Computed values

According to DFT (LDA), TiPt3SSe7 (space group Pm) (at 3 GPa) (remark: doubtful) has a density of states within about 0.4 eV of the Fermi energy of 0.269 states/eV per atom.
At the DFT-PBE level, trigonal CaMn2P2 (space group P-3m1, #164) (spins alternating (11-20) planes) shows a density of states within about 0.4 eV of the Fermi energy of 0.880 states/eV per atom and a largest on-site spin moment of 1.606 μ_B.
At the DFT-PBE level, Si2GeSn (space group Cm) (-2.4% uniaxial strain along [100]) shows a density of states within about 0.4 eV of the Fermi energy of 0.116 states/eV per atom, a strain energy per atom of 4.978 meV atom⁻¹ and a stress along the uniaxial loading direction (positive for tension) of -2.656 GPa.
At the PBE+D3(BJ) level, trigonal Zr2WMoS8 (space group P3m1, #156) (-1.5% uniaxial strain along [1-100]) (remark: doubtful) shows a density of states within about 0.4 eV of the Fermi energy of 0.156 states/eV per atom.